{"formula": "HfSi2", "sg": "Cmcm", "case": "free-standing 2.43 nm thick (010) film, 16 atomic layers, both faces Si-terminated and cut 2.10 Å above the next Hf layer, 300 K, current along [100]", "xc": "RPBE on rescaled r²SCAN geometries", "remark": "not checked against measurements", "ballistic electrical conductance per unit width with a rigid -0.2 eV shift of the Fermi level [G₀/nm]": 14.4, "ballistic electrical conductance per unit width with a rigid -0.1 eV shift of the Fermi level [G₀/nm]": 14.0, "ballistic electrical conductance per unit width with a rigid +0.1 eV shift of the Fermi level [G₀/nm]": 12.8, "ballistic electrical conductance per unit width with a rigid +0.2 eV shift of the Fermi level [G₀/nm]": 13.3}
{"formula": "gas-phase oxidative addition MoHCp(CO)2 + H2 → MoH3Cp(CO)2", "xc": "transition-state theory with Eckart tunneling on PBE0-D3(BJ)//ωB97X-D3(BJ)", "remark": "the same calculation in ωB97M-V missed its lab check on rates; in ωB97M-V at 300 °C it's limited by collisions, so only an upper bound; overstated, as the saddle lies below the reactants; may be far slower at low pressure", "log10 of the high-pressure-limit rate constant (cm³ molecule⁻¹ s⁻¹) at 100 °C": -8.8, "log10 of the high-pressure-limit rate constant (cm³ molecule⁻¹ s⁻¹) at 200 °C": -8.8, "log10 of the high-pressure-limit rate constant (cm³ molecule⁻¹ s⁻¹) at 300 °C": -8.7, "log10 of the high-pressure-limit rate constant (cm³ molecule⁻¹ s⁻¹) at 400 °C": -8.7}
{"formula": "HfSiO4 (hafnium silicate)", "sg": "I41/amd, No. 141", "case": "cobalt atom occupying a hafnium lattice site (Co_Hf), global-minimum configuration found for each charge state", "xc": "HSE06 hybrid DFT", "remark": "not checked against measurements", "acceptor ionization energy (0/1-) [eV]": 0.89, "pressure coefficient of ε(0/-1) − EV [meV/GPa]": -1, "d[EC − ε(0/-1)]/dP [meV/GPa]": 25}
{"formula": "atomic Cl adsorbed on Si-terminated C54-TiSi2(111) precovered with 10.3 CH3 per nm²", "case": "surface cell area 1.36 nm²", "xc": "RPBE//rev-vdW-DF2", "remark": "the same calculation in rev-vdW-DF2 missed its lab check on clean surfaces; the surface itself rearranges; the layer rearranges into a higher form than its reference, and a lower one may exist; an adsorbed state may be short-lived; the layer has a lower arrangement that the search missed; may include a further rebuilding of the surface", "adsorption energy E_ads (negative = bound) [eV]": -2.54}
{"formula": "B diffusion along the Σ19 (116)[1-10] symmetric tilt grain boundary in bcc Mo", "xc": "RPBE", "remark": "the same calculation in r2SCAN missed its lab check", "activation energy Q for diffusion parallel to [1-10], incl. any defect formation [eV]": 1.29}
{"formula": "a-InGaZnO (In:Ga:Zn = 5:1:6)", "case": "O atom (neighbours Zn at 1.85 Å (which has 3 O), Ga at 1.85 Å (4 O), Zn at 2.00 Å (4 O), Zn at 2.40 Å (4 O); 3.93 Å from the defect) at an O vacancy (charge +2; the missing O was bonded to 1 In and 3 Zn; nearest metals Zn at 2.2 Å, In at 2.3 Å, Zn at 2.3 Å, Zn at 2.9 Å and Zn at 3.7 Å)", "xc": "LAK with a full core hole on r²SCAN geometries", "remark": "such values missed their lab check; a learned potential made the glass; includes a lasting rearrangement of the glass", "O K-edge XAS onset shift vs. the same atom in the defect-free structure [eV]": 0.20, "O K-edge XAS centroid shift vs. the same atom in the defect-free structure [eV]": -0.21}
{"formula": "RuSi", "sg": "Pm-3m", "case": "in compression along [111], other stresses relaxed", "xc": "r2SCAN meta-GGA", "remark": "past the first instability in r2SCAN", "E_strain at 12% compressive strain [meV atom⁻¹]": 272.0, "E_strain at 14% compressive strain [meV atom⁻¹]": 421.9, "E_strain at 16% compressive strain [meV atom⁻¹]": 623.0, "E_strain at 18% compressive strain [meV atom⁻¹]": 884.9, "E_strain at 20% compressive strain [meV atom⁻¹]": 1218.3, "E_strain at 22% compressive strain [meV atom⁻¹]": 1632.9}
{"formula": "amorphous Ta4N5 with one added Be atom", "case": "starting positions at the largest voids, after relaxation, mean over sites", "xc": "r2SCAN meta-GGA", "remark": "a learned potential made the glass", "magnetic moment of Be at the easiest hop's saddle [μ_B]": 0, "first-neighbor distance of Be at the saddle of the hop with the lowest activation energy [Å]": 1.66}